Calculated properties

| formula | symmetry | case | theory | remark | result |
|---|---|---|---|---|---|
| amorphous Ga-Zn oxide (Ga:Zn = 1:5) | - | Zn atom (bonded to 4 O; 2.82 Å from the defect) at an O vacancy (charge 0; the missing O was bonded to 1 Ga and 3 Zn; nearest metals Ga at 1.5 Å, Zn at 1.6 Å, Zn at 2.7 Å, Zn at 2.8 Å and Zn at 3.1 Å) | r2SCAN | such values missed their lab check; a learned potential made the glass | QCC C_Q for Zn-67 -27.5 MHz; quadrupole asymmetry parameter η 0.75 |
| SiHCl2 adsorbed on Si-terminated IrSi(011) (axes b < a < c) precovered with 10.2 F per nm² | - | 1.57 nm² cell | rev-vdW-DF2 | the surface itself rearranges; the layer rearranges into a lower form than its reference; the layer has a lower arrangement that the search missed; the search may have missed a lower arrangement of the layer; may include a further rebuilding of the surface | net Bader charge of the adsorbate 0.63 e; Δφ on adsorption -0.19 eV; highest adsorbate normal-mode frequency (harmonic approximation) 1994 cm^-1 |
| cubic Sc<sub>2</sub>O<sub>3</sub> | Ia-3 | magnesium–hydrogen defect pair (Mg<sub>Sc</sub>–H<sub>i</sub>), ground-state structure at each charge state q | HSE06 | the pair may not be bound; not checked against measurements | formation energy change ΔE<sub>form</sub> at the VBM for defect charge -2 and a -1.5% hydrostatic change in cell volume 56 meV; formation energy change ΔE<sub>form</sub> at the VBM for defect charge -2 and a +1.5% hydrostatic change in cell volume -61 meV; strain-induced change in formation energy of the defect in charge state -2 with the Fermi level at the valence band maximum, most favourable orientation, (001) biaxial strain of -2% -53 meV; strain-induced change in formation energy of the defect in charge state -2 with the Fermi level at the valence band maximum, most favourable orientation, (001) biaxial strain of +2% -282 meV; E<sub>form</sub>(ε = -1%) − E<sub>form</sub>(ε = 0), uniaxial σ ∥ [110], q = -2, E<sub>F</sub> = E<sub>V</sub>, lowest-energy orientation -34 meV; E<sub>form</sub>(ε = +1%) − E<sub>form</sub>(ε = 0), uniaxial σ ∥ [110], q = -2, E<sub>F</sub> = E<sub>V</sub>, lowest-energy orientation -67 meV |
| a shorted capacitor of tetragonal (P4mm) PbZr0.5Ti0.5O3 (001) between Pd(001) electrodes | - | 17 cation planes thick, ending in PbO, ordered alloy, fcc Pd strained to fit the film, single domain | LDA on r2SCAN+rVV10 geometries | the same calculation in r2SCAN+rVV10 missed its lab check; an interface reacted; includes any change in the interface's bonding | Φ<sub>n</sub>(P away from electrode) − Φ<sub>n</sub>(P toward electrode) -0.21 eV |
| bare C54-TiSi2(001) | - | N atom (in C9H17N2Zr; bonded to 2 C and Zr) of reacted ZrCp(NMe2)3 (split into C9H17N2Zr (on Si and Ti) and C2H6N (on Ti)), coverage 0.64 per nm² | RPBE ΔSCF on r2SCAN+rVV10 geometries | its lab check passed, but had no case like this; the thin slab distorts; the surface is metastable, as it has a lower form; other products may be lower | BE(N 1s) relative to the Fermi edge with single-line experimental calibration 397.83 eV |
| reaction Hf(CH3)2Cp2(g) + SiH3CH3(g) → HfSi(s) + 2 CpH(g) + 1/2 C2H4(g) + 2 CH4(g) | - | - | optB88-vdW//rev-vdW-DF2 | this method missed its lab check, putting depositions too far uphill | electronic reaction energy ΔE<sub>r</sub> 0.45 eV; ΔG<sub>rxn</sub> (200 °C, each gas at 1 bar) -1.00 eV; ΔG<sub>rxn</sub> (300 °C, each gas at 1 bar) -1.33 eV; ΔG<sub>rxn</sub> (400 °C, each gas at 1 bar) -1.64 eV |
| ZnO | P6<sub>3</sub>mc | B4 structure, shear plane (0001), shear direction [1-100], other stresses relaxed to a constant 2 GPa hydrostatic tension, stress and strain as increments from the hydrostatic state | r2SCAN | - | shear force per unit deformed area at 36.8% shear strain 8.47 GPa; shear force per unit deformed area at 38.5% shear strain 7.88 GPa |
| Si<sub>2</sub>N<sub>2</sub>O | Cmc2<sub>1</sub> | manganese-for-silicon substitution (Mn<sub>Si</sub>), charge -2, spin 5/2, about C1 symmetry, nucleus: Si with 1 O at 1.64 Å and 3 N at 1.65 to 1.75 Å, 3.07 Å from the atom with the most spin | HSE06 | the isotropic part lacks core polarization | A<sub>iso</sub>(²⁹Si) -3.14 MHz; A<sub>dip</sub>(²⁹Si) (A∥ = A<sub>iso</sub> + 2A_dip) -0.51 MHz |
| rock salt Al0.75Sc0.25N with Ca on 4.17% of the cation sites and Hf on 4.17% of the cation sites | - | stress-free, one quasi-random Al32Sc12Hf2Ca2N48 cell | r2SCAN | the same calculation in r2SCAN+rVV10 missed its lab check | energy relative to the wurtzite phase 187.4 meV per formula unit |
| missing O atom with F added, near the boundary of amorphous La<sub>2</sub>O<sub>3</sub> on amorphous SiO<sub>2</sub> | - | z = 1.8 Å into amorphous La<sub>2</sub>O<sub>3</sub>, with z = 0 at interface 1 | r2SCAN | one site in one model; the glass itself may hold the carrier; includes a wider rearrangement of the stack; involves a charge at which the stack's own anions bond to each other; an unsure charge correction; the same calculation in HSE06 missed its lab check | +3/+1 CTL referenced to the VBM of amorphous La<sub>2</sub>O<sub>3</sub> 0.69 eV |
| amorphous InGaZnO_x (In/Ga/Zn molar ratio 5/1/6) | - | Zn atom (bonded to 4 O at 1.90 to 2.00 Å), defect-free, melt-quenched sample 6 | LAK on r2SCAN geometries | such values missed their lab check; a learned potential made the glass | QCC C_Q for Zn-67 -13.1 MHz |
| Zr adatom on Ir(111) | - | - | r2SCAN+rVV10 | this method missed its lab check on metal adatoms | E<sub>ads</sub> (vs. isolated atom, negative = bound) -7.747 eV |
| polar orthorhombic Hf<sub>0.5</sub>Zr<sub>0.5</sub>O<sub>2</sub> (No. 29) with 3.12% of the anions replaced by N and 1.56% of the O sites vacant to balance charge | - | (001) film, -2% biaxial strain, Hf<sub>16</sub>Zr<sub>16</sub>O<sub>61</sub>N<sub>2</sub> SQS cell, single domain, axis 1 = long axis, axis 3 ∥ P (fluorite reference) | LDA | not checked against measurements | elastic modulus C11 465 GPa; elastic modulus C22 411 GPa; elastic modulus C33 438 GPa; elastic modulus C23 162 GPa; elastic modulus C13 157 GPa; elastic modulus C12 216 GPa |
| HfSiO<sub>4</sub> (amorphous) | - | reaction Hf-O + H2S → Hf-SH + H-O of one molecule with one Hf-O bond, bare glass before the molecule comes, one 1.97 Å Hf–O bond chosen for a low-energy product, attacked Hf bonded to 6 O, leaving O bonded to 2 Hf at 107° to the reacting bond | r2SCAN+rVV10 | a learned potential made the glass | atoms-in-molecules (AIM) charge on the Hf undergoing attack 2.64 e; atoms-in-molecules (AIM) net charge of the leaving oxygen -1.21 e |
| clean SrO-terminated tetragonal SrTiO<sub>3</sub>(001) surface after substitution of 5.0 O nm⁻² by 2 F each | - | reaction O(surface) + 2 HF(g) → 2 F(surface) + H2O(g), surface area of 1.21 nm² per cell | r2SCAN+rVV10 | not checked against measurements; a rebuilt layer, which a real surface needn't reach | integral reaction energy at this coverage, averaged from zero coverage -2.67 eV; coverage-averaged reaction energy, 2.5 nm⁻² → this coverage -2.71 eV |
| amorphous In-Zn oxide (In:Zn = 5:1) | - | O atom (of those within 4 Å) whose 1s level changes most at interstitial H (charge -1) | r2SCAN ΔSCF | not checked against measurements; a learned potential made the glass; some sites aren't minima in HSE06; some sites include a lasting rearrangement of the glass; most sites probably have a lower form | 1-standard-deviation spread of the O 1s XPS chemical shift over 30 sites 0.31 eV |
| the second transition state in the aqueous cleavage of the Si-N bond of Si(NHSiH3)F2-NHSiH3 (a cluster model of silicon nitride) by two HF | - | 3 further explicit waters, etchant at 1 mol/L, its parts already together, associative path; at this point: H transfer | B3LYP-D4/C-PCM | - | Si–N_LG distance (LG: leaving group) 1.793 Å; magnitude of the imaginary wavenumber 748 cm^-1 |
| gas-phase dissociative ionization e⁻ + SeH(NMe2) → SeH + NMe2⁺ (rearranged) + 2 e⁻ | - | - | r2SCAN-D4//ωB97X-D3(BJ) | not checked against measurements | thermochemical threshold E<sub>th</sub>(0 K) 7.81 eV |
| regular C–C bond carrying 2 additional H atoms, near the interface of SiO<sub>2</sub> on the polar faces of SiC (4H), structural model 4 | - | 1.1 Å from the SiO<sub>2</sub>/4H-SiC(0001) Si-face interface (interface 1), on the 4H-SiC side | HISS | one site in one model; not checked against measurements | E<sub>bind</sub>(2 H) referenced to free atoms, positive for binding, q = -1 for both initial and final states 4.58 eV |
| Co at the Σ17 (410)[001] symmetric tilt grain boundary in fcc Cu | - | 1.26 solute atoms per nm² | PBEsol | the same calculation in r2SCAN missed its lab check; the functionals disagree on the sign | solute segregation energy from its most stable site in bulk Cu to the most favourable segregation site (negative for exothermic segregation) 0.19 eV |
| interstitial H near the interface of HfO2 on In-terminated InAs(001) | - | 1.3 Å into the InAs from interface 1, the upper cation-terminated (001) face of InAs against HfO2, bonded to 1 O at charge +1, bonded to 1 O at charge -1, Fermi level at the VBM of InAs, against H2 molecules | r2SCAN | one site in one model; not checked against measurements | formation energy of the defect with charge q = 0 1.24 eV |
| gas-phase dissociative electron attachment e⁻ + Fe(acac)3 → Fe(acac)2 + acac⁻ | - | acac: acetylacetonato | PBE0-D3(BJ)//ωB97X-D3(BJ) | not checked against measurements | thermochemical threshold E<sub>th</sub>(0 K) -0.61 eV |
| hydroxylated monoclinic ZrO<sub>2</sub>(001) surface (7.5 bridging OH/nm²) | - | Cl atom (in CH3AlCl; bonded to Al, and to Zr of the surface; accepting an H bond from O) of the adsorbed product of the step O-H* + AlMe2Cl → O-AlMeCl* + CH4, at a coverage of 0.93/nm² | HSE06 ΔSCF on r2SCAN+rVV10 geometries | its lab check passed, but had no case like this; the product may have lower forms | Cl 2p3/2 binding energy (referenced to the vacuum level of the adsorbate-free surface, calibrated to one measured line) 203.42 eV |
| HfZrO4 | Pc | W on Hf's site next to a vacancy of O, polar orthorhombic phase, Hf and Zr in alternate (001) planes, charge -2, on the O site with 2 Zr at 2.04 to 2.16 Å and 1 Hf at 2.13 Å, atom: Zr with 6 O at 2.19 to 2.50 Å and 1 W at 2.70 Å, 1.8 Å from the defect | PBEsol ΔSCF on r2SCAN geometries | such values missed their lab check, which had only other elements; less sure, as charge may have moved towards the hole | change in zirconium 3d binding energy from its perfect-crystal value -2.04 eV |
| a free-standing (-111) film of 6 cation layers cut from monoclinic (P21/c) ZrO2 | - | bare, doped with 1 Al for Zr and 1 F for O per 44 Å² cell, dopants in the outermost cation layer | one-shot HSE06 on r2SCAN+rVV10 orbitals and geometries | not checked against measurements; the k-mesh can miss a band edge | ionization potential (IP) at the face nearest the dopants 7.61 eV; far-side ionization potential (IP) 7.59 eV; surface electron affinity on the side of the slab closer to the dopants 2.49 eV; E<sub>vac</sub> − E<sub>CBM</sub> at the far surface 2.48 eV; computed bandgap (counting any surface states) 5.1 eV |
| gaseous Ru(acac)2 | - | name: bis(acetylacetonato)ruthenium | G0W0@ωB97X-D3(BJ)//ωB97X-D3(BJ) | not checked against measurements | binding energy of occupied level 1 counted down from the HOMO, degenerate levels counted once 6.9 eV; binding energy of occupied level 2 counted down from the HOMO, degenerate levels counted once 7.3 eV; binding energy of occupied level 3 counted down from the HOMO, degenerate levels counted once 7.8 eV; binding energy of occupied level 4 counted down from the HOMO, degenerate levels counted once 7.9 eV; binding energy of occupied level 5 counted down from the HOMO, degenerate levels counted once 8.2 eV; binding energy of occupied level 6 counted down from the HOMO, degenerate levels counted once 8.7 eV |
| amorphous InGaZnO_x (In/Ga/Zn molar ratio 3/2/1) | - | O atom (bonded to 1 In, 1 Ga and 2 Zn; 3.49 Å from the defect) at an O vacancy (charge +2; the missing O was bonded to 1 In, 2 Ga and 1 Zn; nearest metals Zn at 2.4 Å, Ga at 2.5 Å, In at 2.8 Å, Ga at 2.9 Å and Ga at 3.5 Å) | HSE06 on r2SCAN geometries | such values missed their lab check; a learned potential made the glass | electric quadrupole coupling constant C_Q of the O-17 nucleus -2.07 MHz |
| interstitial H in a non-crystalline In-Ga-Zn mixed oxide (In:Ga:Zn = 1:3:2 by moles of metal) | - | simulation cell of 168 atoms, sample ID 1 | r2SCAN + transition-state theory | a learned potential made the glass; not checked against measurements | H/D isotope effect on diffusivity (D<sub>H</sub>/D<sub>D</sub>) at 100 °C 2.4; H/D isotope effect on diffusivity (D<sub>H</sub>/D<sub>D</sub>) at 200 °C 1.9 |
| amorphous InGaZnO_x (In/Ga/Zn molar ratio 4/1/1) | - | In atom (bonded to 5 O at 2.07 to 2.44 Å), defect-free, melt-quenched sample 6 | LAK on r2SCAN geometries | such values missed their lab check, which had only other elements; a learned potential made the glass | ¹¹⁵In C_Q 176 MHz |
| amorphous InGaZnO4 | - | Ga atom (bonded to 4 O; 3.54 Å from the defect) at interstitial H (charge +1; as a hydroxyl; nearest metals Ga at 2.3 Å, In at 2.5 Å, Zn at 2.5 Å, In at 2.8 Å and In at 3.4 Å) | r2SCAN | such values missed their lab check; a learned potential made the glass; includes a lasting rearrangement of the glass | ⁷¹Ga quadrupole coupling constant (C_Q) -13.5 MHz; quadrupole asymmetry parameter η 0.65 |
| amorphous Ga-Zn oxide (Ga:Zn = 2:1) | - | O atom (bonded to 2 Ga and 1 Zn; 3.42 Å from the defect) at an O vacancy with one H 2.2 Å away (charge -1; as H on metal; the missing O was bonded to 2 Ga and 1 Zn; the metals nearest to the vacant site are Ga at 1.2 Å, Zn at 1.9 Å, Ga at 2.4 Å, Ga at 2.7 Å and Zn at 3.1 Å) | LAK on r2SCAN geometries | such values missed their lab check; a learned potential made the glass; metals trap two of the electrons | electric quadrupole coupling constant C_Q of the O-17 nucleus 5.86 MHz |
| a-SiO<sub>2</sub> (4.1 OH/nm²) | - | C atom (in C7H8OSi; bonded to 3 H and O) of the adsorbed product of the step O-H* + O-SiPh(OMe)2* → (O)2SiPh(OMe)* + MeOH (earlier: SiPh(OMe)3 binds at O-H and loses OMe as MeOH), at a coverage of 0.69/nm² | r2SCAN ΔSCF on r2SCAN+rVV10 geometries | not checked against measurements; one small patch, and a learned potential made the glass; the surface is metastable, as it has a lower form; the product may have lower forms | ΔE<sub>B</sub>(C 1s) relative to C bonded to 3 H and O in the free SiPh(OMe)3 molecule 0.19 eV |